Simulation summary

Q: What does r2SCAN+rVV10 give for a surface O atom (bonded to Si, and to Si of the adsorbate; 0.4 Å below the adsorbate-free surface's top heavy atom) beside the adsorbed product of the step O-SiMe3* + H → O-SiMe2(CH2)* + H2 (earlier: SiMe3(NMe2) binds at O-H and loses NMe2 as HNMe2) on hydroxylated α-cristobalite SiO2(101) (single silanols, 4.9 OH/nm²) (0.61 nm⁻² coverage) (remark: the product may have lower forms)?
A: The bonded O–Si distance is 1.60 angstrom and the length of the O-Si bond to the adsorbed species is 1.65 angstrom.